Relaxed structures from a DFT study of the reaction BH3(g) → BH2* + H* (dissociative adsorption; BH2 goes to the Ge atom and H to the Sn atom) at neighbouring atoms of two dimers in one row (bare Ge and bare Sn) on clean Ge(001)-2×1

They can include metastable forms and reference structures, such as a clean host or a free molecule. Learned potentials proposed many of the starting structures, and made any amorphous part.

A slab (BGe111H37Sn), relaxed in r2SCAN+rVV10 with the first 64 atoms held:
150
Lattice="16.001 0 0 0 16.001 0 0 0 25" pbc="T T F"
H 2 0.829 6
H 6 0.829 6
H 10.001 0.829 6
H 14.001 0.829 6
H 2 3.171 6
H 6 3.171 6
H 10.001 3.171 6
H 14.001 3.171 6
H 2 4.829 6
H 6 4.829 6
H 10.001 4.829 6
H 14.001 4.829 6
H 2 7.171 6
H 6 7.171 6
H 10.001 7.171 6
H 14.001 7.171 6
H 2 8.83 6
H 6 8.83 6
H 10.001 8.83 6
H 14.001 8.83 6
H 2 11.172 6
H 6 11.172 6
H 10.001 11.172 6
H 14.001 11.172 6
H 2 12.83 6
H 6 12.83 6
H 10.001 12.83 6
H 14.001 12.83 6
H 2 15.172 6
H 6 15.172 6
H 10.001 15.172 6
H 14.001 15.172 6
Ge 2 2 7
Ge 6 2 7
Ge 10.001 2 7
Ge 14.001 2 7
Ge 2 6 7
Ge 6 6 7
Ge 10.001 6 7
Ge 14.001 6 7
Ge 2 10.001 7
Ge 6 10.001 7
Ge 10.001 10.001 7
Ge 14.001 10.001 7
Ge 2 14.001 7
Ge 6 14.001 7
Ge 10.001 14.001 7
Ge 14.001 14.001 7
Ge 0 2 8.414
Ge 4 2 8.414
Ge 8.001 2 8.414
Ge 12.001 2 8.414
Ge 0 6 8.414
Ge 4 6 8.414
Ge 8.001 6 8.414
Ge 12.001 6 8.414
Ge 0 10.001 8.414
Ge 4 10.001 8.414
Ge 8.001 10.001 8.414
Ge 12.001 10.001 8.414
Ge 0 14.001 8.414
Ge 4 14.001 8.414
Ge 8.001 14.001 8.414
Ge 12.001 14.001 8.414
Ge 4.047 0.003 9.813
Ge 7.968 0.001 9.818
Ge 12.041 0.005 9.823
Ge 15.979 0.003 9.827
Ge 4.029 3.999 9.827
Ge 7.97 3.998 9.827
Ge 12.051 3.996 9.807
Ge 15.96 4 9.816
Ge 4.043 8.001 9.813
Ge 7.976 8.002 9.821
Ge 12.035 8.005 9.833
Ge 15.973 8 9.831
Ge 4.028 12.001 9.837
Ge 7.958 12 9.835
Ge 12.003 11.993 9.835
Ge 15.947 12 9.817
Ge 2.025 0.001 11.144
Ge 1.983 4.004 11.146
Ge 10.025 3.988 11.126
Ge 2.022 8.003 11.146
Ge 1.973 12 11.145
Ge 10.002 15.989 11.141
Ge 9.997 8.013 11.166
Ge 9.973 11.968 11.194
Ge 6.003 0.005 11.311
Ge 14.011 0.011 11.322
Ge 5.997 3.998 11.326
Ge 14.003 4.002 11.315
Ge 6.006 8.012 11.304
Ge 14.007 7.992 11.334
Ge 5.996 12.008 11.348
Ge 13.979 11.996 11.313
Ge 2.004 2.002 12.533
Ge 10.008 1.993 12.528
Ge 2.011 6.004 12.537
Ge 10.079 5.979 12.486
Ge 1.996 10.002 12.539
Ge 1.999 14.001 12.533
Ge 9.967 14.005 12.525
Ge 9.97 9.972 12.61
Ge 6.001 2.001 12.784
Ge 14.009 2.007 12.784
Ge 5.977 6.012 12.759
Ge 14.002 5.987 12.789
Ge 5.987 9.989 12.79
Ge 14.002 10 12.78
Ge 6.005 14.029 12.793
Ge 14.02 14.007 12.76
Ge 8.119 6.013 13.99
Ge 3.917 1.871 14.126
Ge 8.09 1.89 14.121
Ge 0.09 2.134 14.124
Ge 11.925 2.145 14.126
Ge 0.088 5.866 14.119
Ge 11.912 5.882 14.106
Ge 3.919 6.141 14.144
Ge 3.909 9.872 14.135
Ge 11.905 9.995 14.097
Ge 0.078 10.129 14.128
Ge 0.085 13.871 14.126
Ge 11.923 13.978 14.064
Ge 3.914 14.14 14.126
Ge 8.101 14.217 14.092
Ge 8.039 9.934 14.171
Ge 0.981 0.002 14.912
Ge 10.973 0.055 14.936
Ge 3.023 4.003 14.914
Ge 9.049 3.971 14.904
Ge 0.974 7.996 14.909
Ge 3.014 12.008 14.912
Ge 11.357 7.938 15.32
Ge 11.354 12.001 15.392
Ge 8.882 7.781 15.454
Sn 8.688 12.108 15.505
Ge 3.371 0.004 15.743
Ge 8.582 0.045 15.738
Ge 0.631 4.003 15.739
Ge 11.429 4.019 15.736
Ge 0.617 12 15.741
Ge 3.363 8.012 15.754
H 6.4 8.67 16.161
B 7.553 8.949 16.331
H 11.885 7.951 16.766
H 12.058 12.044 16.758
H 8.164 12.202 17.139
H 7.904 9.731 17.154

A slab (BGe111H35Sn), relaxed in r2SCAN+rVV10 with the first 64 atoms held:
148
Lattice="16.001 0 0 0 16.001 0 0 0 25" pbc="T T F"
H 2 0.829 6
H 6 0.829 6
H 10.001 0.829 6
H 14.001 0.829 6
H 2 3.171 6
H 6 3.171 6
H 10.001 3.171 6
H 14.001 3.171 6
H 2 4.829 6
H 6 4.829 6
H 10.001 4.829 6
H 14.001 4.829 6
H 2 7.171 6
H 6 7.171 6
H 10.001 7.171 6
H 14.001 7.171 6
H 2 8.83 6
H 6 8.83 6
H 10.001 8.83 6
H 14.001 8.83 6
H 2 11.172 6
H 6 11.172 6
H 10.001 11.172 6
H 14.001 11.172 6
H 2 12.83 6
H 6 12.83 6
H 10.001 12.83 6
H 14.001 12.83 6
H 2 15.172 6
H 6 15.172 6
H 10.001 15.172 6
H 14.001 15.172 6
Ge 2 2 7
Ge 6 2 7
Ge 10.001 2 7
Ge 14.001 2 7
Ge 2 6 7
Ge 6 6 7
Ge 10.001 6 7
Ge 14.001 6 7
Ge 2 10.001 7
Ge 6 10.001 7
Ge 10.001 10.001 7
Ge 14.001 10.001 7
Ge 2 14.001 7
Ge 6 14.001 7
Ge 10.001 14.001 7
Ge 14.001 14.001 7
Ge 0 2 8.414
Ge 4 2 8.414
Ge 8.001 2 8.414
Ge 12.001 2 8.414
Ge 0 6 8.414
Ge 4 6 8.414
Ge 8.001 6 8.414
Ge 12.001 6 8.414
Ge 0 10.001 8.414
Ge 4 10.001 8.414
Ge 8.001 10.001 8.414
Ge 12.001 10.001 8.414
Ge 0 14.001 8.414
Ge 4 14.001 8.414
Ge 8.001 14.001 8.414
Ge 12.001 14.001 8.414
Ge 4.045 0.001 9.812
Ge 7.969 0 9.821
Ge 12.042 0.006 9.826
Ge 15.972 0.001 9.831
Ge 4.024 3.997 9.822
Ge 7.963 4.002 9.824
Ge 12.055 3.998 9.804
Ge 15.964 3.998 9.81
Ge 4.04 8.002 9.814
Ge 7.965 8.004 9.82
Ge 12.033 8.005 9.835
Ge 15.969 8.002 9.83
Ge 4.032 12 9.838
Ge 7.968 11.995 9.847
Ge 12.018 11.992 9.835
Ge 15.951 12.001 9.816
Ge 1.982 4 11.145
Ge 10.026 3.981 11.115
Ge 2.017 8.005 11.145
Ge 1.976 12.002 11.145
Ge 2.023 15.998 11.143
Ge 10.004 15.986 11.143
Ge 9.99 8.032 11.163
Ge 10 11.983 11.205
Ge 14.005 -0.001 11.334
Ge 5.987 3.988 11.32
Ge 14.01 3.989 11.305
Ge 5.999 8.017 11.309
Ge 14.003 8.007 11.336
Ge 13.991 12.012 11.316
Ge 6 15.995 11.309
Ge 5.997 12.004 11.353
Ge 1.998 1.999 12.532
Ge 10.011 2.001 12.522
Ge 1.999 6.003 12.529
Ge 10.027 5.989 12.473
Ge 1.997 10.002 12.539
Ge 1.995 14.001 12.538
Ge 9.98 14.014 12.548
Ge 9.969 9.971 12.64
Ge 5.939 6.003 12.742
Ge 5.99 1.991 12.777
Ge 14.001 2.004 12.785
Ge 14.022 5.984 12.759
Ge 5.985 9.991 12.806
Ge 14 10.016 12.785
Ge 6.007 14.02 12.799
Ge 13.98 14.005 12.792
Ge 8.064 5.978 13.985
Ge 3.911 1.862 14.126
Ge 8.077 1.851 14.106
Ge 0.085 2.127 14.123
Ge 11.913 2.12 14.122
Ge 11.937 5.834 14.073
Ge 0.087 5.865 14.12
Ge 3.896 6.136 14.138
Ge 3.902 9.874 14.14
Ge 0.078 10.14 14.127
Ge 0.071 13.867 14.122
Ge 11.904 13.865 14.143
Ge 3.914 14.137 14.127
Ge 8.103 14.168 14.089
Ge 8.037 10.006 14.188
Ge 11.94 10.218 14.162
Ge 9.008 3.938 14.903
Ge 3.014 3.993 14.909
Ge 0.966 8.003 14.906
Ge 11.234 8.005 14.891
Ge 3.011 12.011 14.919
Ge 0.974 15.993 14.911
Ge 10.993 15.998 14.905
Ge 8.837 7.777 15.4
Sn 8.84 12.134 15.575
Ge 3.365 -0.002 15.744
Ge 8.608 0.014 15.714
Ge 0.624 3.996 15.737
Ge 11.402 4.003 15.735
Ge 0.613 12.006 15.745
Ge 3.355 8.007 15.753
Ge 11.585 12.044 15.859
H 6.581 9.022 16.396
B 7.769 9.15 16.356
H 8.371 9.812 17.14
H 8.004 12.28 17.077
